ZrRu2TaN4 (P2/m) was studied in r2SCAN, where its mean Ru-site bond distance (CN = 6) equals 2.185 Å.